Simulation summary

Compound & Space group & Case & Functional & Remark & Result \\
\hline
Ca2YMg2ON3 & R3m & temperature: 300, grain: 20 & Boltzmann equation in PET-MAD, on a structure that the potential relaxed and DFT didn't & - & coherence (tunnelling) conductivity normalised to total κ_L at 300 K (BTE, MLIP force constants) 6.02 %; four-phonon scattering fraction for heat-carrying phonons at 300 K (BTE, MLIP) 8.1 %; Λ at κ_cum/κ_L = 0.5 (MLP-based phonon BTE, 300 K) 12.9 nm; lattice thermal conductivity along the a axis at 300 K from the Boltzmann transport equation with a machine learning interatomic potential 9.30 W/m·K; κ_L along b at 300 K (BTE, MLIP) 9.30 W/m·K; κ_L along c at 300 K (MLIP-BTE) 4.34 W/m·K \\
DyMgSn & I4/mmm & - & DFT (r2SCAN) & - & formation energy from the elements -0.7 eV per atom \\
FeNiSi2 & P21 & - & DFT (r2SCAN) & - & K_0 203 GPa \\
Mn4FeTe5 & R-3m & double counting: fixed, bands: r2scan, kelvin: 600, wavelength: 5000 & r2SCAN+DMFT at 600 K with no U on the anions and a fixed double counting & as a metal, which may be false & PM-phase bandgap E_g in the DMFT calculation of optical spectra 0.0 eV; 5000 nm optical reflectivity within DMFT 71 %; DMFT absorption coefficient at 5000 nm 14.5 per μm; DMFT optical conductivity integrated up to 0.5 eV, normalized to the band-structure value 53 %; share of incident solar energy absorbed by a flat surface in DMFT 55 %; daylight transmittance of a 10 nm film of the metal from dynamical mean-field theory 41 % \\
MoRe & Pm-3m & - & DFT (r2SCAN) & - & volume 15 Å3/atom \\
In5AsP4 & I-4 & - & r2SCAN+rVV10 & - & crystal density 4.94 g/cm^3; signed distance to the hull of all other phases (positive above) 1 meV per atom; cohesion energy 3.40 eV per atom \\
Ni4InO8 & R-3m & double counting: following, bands: r2scan, kelvin: 600 & r2SCAN+DMFT at 600 K & with mostly assumed scattering & thermoelectric power factor S²σ of the paramagnetic phase at 600 K from DMFT 5.3 μW/(cm K²); paramagnetic DMFT electronic thermal conductivity at 600 K 2.6 W/m·K \\
LiPd3H4 & I4/mmm & - & DFT (r2SCAN) & - & formation energy from the elements -0.2 eV per atom \\
SrSm2Se4 & I-42d & (100) surface & DFT (r2SCAN) & may be polar & E_surf 0.8 J/m^2 \\
La2IrTe & R-3m & - & DFT (r2SCAN) & - & volume 30 Å3/atom \\
KZnGa2P3 & Ama2 & - & DFT (r2SCAN) & - & magnetic moment per atom 0.0 μB/atom \\
Zn3TeSe2 & Imm2 & - & hybrid DFT (HSE06) & - & calculated direct band gap 2.06 eV; calculated band gap with SOC 1.90 eV \\
Zn9Ga4Te11 & Pmm2 & - & r2SCAN+rVV10 & - & calculated Kane energy at the minimum direct band gap 1.10 eV \\
SnTe3O8 (301) & Ia-3 & - & r2SCAN+rVV10 & - & E_surf 0.8 J/m^2 \\
Cu2HgSnSe4 & P-42m & - & HSE06 with spin-orbit coupling & - & E_inv (HSE06, negative for inverted bands) 0.12 eV; topological energy gap from the HSE06 hybrid functional 0.00 eV \\
MgTaNbO4 & Pmma & - & hybrid DFT (HSE06) & - & calculated electronic band gap 1.9 eV \\